## ZrRb2Cl4Br2 (C2/m, no. 12), (010) surface plane, 10.9 Å film
optPBE-vdW results
remark: doubtful: it includes the strain energy of another functional's geometry
γ_surf: 0.19 J/m²